{"formula": "Sm2MgSe4", "sg": "Fd-3m, cubic", "xc": "derived from HSE06, and from the study of doping limits (r²SCAN, against HSE06's band edges)", "span between the two doping limits [eV]": 2.16}
{"formula": "SrCu2Ga2", "sg": "I4/mmm, tetragonal", "xc": "DFT (r2SCAN)", "volume [Å³ per atom]": 19.0}